Simulation summary

When Pd3Cu2Ge (Cmmm) is calculated with r2SCAN meta-GGA, the maximum first-shell Ge–neighbour separation r_max is 2.878 angstrom.

We ran r2SCAN meta-GGA on Ti2NbAl5 (No. 139) and found that its E_form is -0.44 eV per atom.

We ran HSE06 hybrid DFT on MgNiO2 (No. 141) ((001) biaxial strain, ε_∥ = +2%, ε_⊥ = 0) (remark: not the ground state; without LO-TO splitting) and found that its top zone-centre optical mode is 511 cm^-1.

We ran HSE06 hybrid DFT on Ti2SnN (No. 166) and found that its lowest Γ-point phonon frequency excluding acoustic modes (imaginary reported as negative) is 101.0 cm^-1.

We ran r2SCAN meta-GGA on cubic cadmium peroxide (No. 205) (-1.2% isotropic strain within the (110) plane) and found that its crystal density is 6.460 g/cm3, its mean nearest-neighbour (NN) spacing is 1.752 angstrom, its minimum first-shell distance around Cd is 2.283 angstrom, its maximum first-shell Cd–neighbour separation r_max is 2.312 angstrom and its lattice strain perpendicular to the (110) planes is 1.405 %.

We ran DFT (PBEsol) on CsRbMg3SiAs4 (No. 3) (shear strain of +3% between the [010] and [100] directions) (remark: doubtful) and found that its average electronic part of the relative permittivity is 7.554 and its n_∞ (orientational average) is 2.748.

When YRuIn5 (No. 123) is calculated with SCAN, the D(E) averaged from about 0.2 eV below to about 0.2 eV above E_F is 0.370 states/eV per atom.

When SiSSe (No. 12) (P = 2 GPa) is calculated with HSE06+D3, the lowest Γ-point phonon frequency excluding acoustic modes (imaginary reported as negative) is 75.10 cm^-1.